Computed values

GGA-PBE predicts that a 2D form of Hf₂TaS₂Se₄ (biaxially strained in plane by +1.5%) has a mean density of states in a window of roughly ±0.2 eV centred on EF of 0.329 states/eV per atom.
GGA-PBE predicts that ZnB₂CSi (No. 31) (1.5 GPa) has a mean density of states in a window of roughly ±0.2 eV centred on EF of 0.187 states/eV per atom.
GGA-PBE predicts that Pb₂TiMnO₆ (No. 123) has a mean density of states in a window of roughly ±0.2 eV centred on EF of 0.157 states/eV per atom, a spin polarization near the Fermi level of 92.23 % and a highest spin magnetic moment among all atomic sites of 2.726 Bohr magnetons.
r2SCAN meta-GGA predicts that TaNb2N3 (Immm) (at 6 GPa) has a mean density of states in a window of roughly ±0.2 eV centred on EF of 0.431 states/eV per atom.
GGA-PBE gives B2 RuAl (No. 221) (under biaxial strain of -1.2% in the (001) plane) a mean density of states in a window of roughly ±0.2 eV centred on EF of 0.791 states/eV per atom, a mean Fermi velocity ⟨vF⟩ of 5.556 10⁵ m/s, an energy relative to the unstrained structure of 4.098 meV atom⁻¹ and a ⟨σ∥⟩ (tension positive) of -4.132 GPa.
GGA-PBEsol gives A15 Nb₃Pt (No. 223) a mean density of states in a window of roughly ±0.2 eV centred on EF of 1.207 states/eV per atom.
GGA-PBEsol predicts that WAl₄ (No. 87) (under biaxial strain of +2.4% in the (100) plane) (remark: doubtful: the cells may differ in a second way, such as a distortion that only some of them made, so their differences needn't come from the stated change) has a mean density of states in a window of roughly ±0.2 eV centred on EF of 0.368 states/eV per atom.
WC gives Ba₂Sb (No. 139) (shear strain of +5.4% between the [110] and [001] directions) a mean density of states in a window of roughly ±0.2 eV centred on EF of 0.600 states/eV per atom.
WC predicts that NbTi3Si4 (Pmmm) has a mean density of states in a window of roughly ±0.2 eV centred on EF of 0.582 states/eV per atom.
DFT-LDA predicts that Mn₂SbPSe₆ (No. 146) (under biaxial strain of +2.4% in the (0001) plane) has a mean density of states in a window of roughly ±0.2 eV centred on EF of 0.449 states/eV per atom, a spin polarization near the Fermi level of 60.59 % and a highest spin magnetic moment among all atomic sites of 3.830 Bohr magnetons.
GGA-PBEsol gives WTiSi₂ (No. 26) (under biaxial strain of +1% in the (001) plane) a mean density of states in a window of roughly ±0.2 eV centred on EF of 0.694 states/eV per atom, an energy relative to the unstrained structure of 2.836 meV atom⁻¹ and a ⟨σ∥⟩ (tension positive) of 3.336 GPa.
GGA-PBE gives B2 NiAl (under biaxial strain of -3% in the (110) plane, other dimensions fixed) a mean density of states in a window of roughly ±0.2 eV centred on EF of 0.404 states/eV per atom, a mean Fermi velocity ⟨vF⟩ of 7.119 10⁵ m/s, an energy relative to the unstrained structure of 29.30 meV atom⁻¹ and a ⟨σ∥⟩ (tension positive) of -13.65 GPa.
revPBE gives WN (No. 186) a mean density of states in a window of roughly ±0.2 eV centred on EF of 0.652 states/eV per atom.
GGA-PBEsol gives BAl₃Sb₄ (No. 25) a mean density of states in a window of roughly ±0.2 eV centred on EF of 0.328 states/eV per atom.
PW91 gives FePd₆Au (No. 123) a mean density of states in a window of roughly ±0.2 eV centred on EF of 0.993 states/eV per atom, a spin polarization near the Fermi level of -29.74 % and a highest spin magnetic moment among all atomic sites of 3.354 Bohr magnetons.
GGA-PBE predicts that Fe₃AlB (No. 221) has a mean density of states in a window of roughly ±0.2 eV centred on EF of 0.712 states/eV per atom, a spin polarization near the Fermi level of -72.06 % and a highest spin magnetic moment among all atomic sites of 1.471 Bohr magnetons.